Computed values

We ran r2SCAN on monoclinic Mg₇Al₂₂O₄₀ (space group Cm) and found that its net spin moment is 0.00 μ_B/atom.
We ran r²SCAN+U on triclinic Mg₁₄HgFeSi₈O₃₂ (space group P1̄) (remark: the magnetic order is undecided) and found that its net spin moment is 0.07 μ_B/atom.